With r2SCAN+rVV10, we obtain for ferroelectric Sn2P2S6 a bulk modulus of 22 GPa.

Calculations on Ba6PtTe8 (Fm-3m) with r2SCAN+rVV10 yield a volume of 44 Å³ per atom.

Calculations on LaAlTiO5 (C2/m) with r²SCAN yield a net moment of 0.0 μB per atom.

With r2SCAN+U, we obtain for LiFe2F6 (P1) (remark: the magnetic order is undecided) a largest atomic moment of 4.06 μB, a magnetisation of 0.23 T and a lead of parallel spins over the best other order of -13.5 meV per magnetic atom.

With an optimally tuned hybrid (PBE-based, with a spin-orbit correction), we obtain for SrIF (P4/nmm) a computed excess of the least direct gap over the band gap, by the optimally tuned hybrid of 0.00 eV.

With r²SCAN, we obtain for Gd4In2O9 (C2/m) an energy of formation of -3.1 eV per atom.

With HSE, we obtain for Cs2MgMnF6 (P4/mmm) an energy of formation of -3.1 eV per atom.

With GGA-PBE, we obtain for Ca3Ir4Si4 (I-43m) a net moment of 0.0 μB per atom.

With r²SCAN, we obtain for CsZrVF7 (Cmcm) a volume of 16 Å³ per atom.

With GGA-PBE, we obtain for Rh3CdB (Pm-3m) a net moment of 0.0 μB per atom.

Calculations on olivine-type LiScGeO4 with HSE yield a computed band gap of 6.0 eV.

Calculations on MgScTe2 (R3m) with r²SCAN (remark: the magnetic order is undecided) yield a net moment of 0.2 μB per atom.